First-principles data

compound, space group, method, net magnetic moment μ [μ_B/atom]
LaLuMgIn, F-43m, DFT-r2SCAN, 0.00
layered hexagonal aluminum nitride, P63/mmc, DFT-r2SCAN, 0.00
FeCoAl3, P4mm, DFT-r2SCAN, 0.03
Sc2HfS5, C2/m, r²SCAN+rVV10, 0.00